cubic SrMoO3 (Pm-3m), on the lattice of BaMoO3
functional: DFT (PBEsol)
bulk modulus: 166 GPa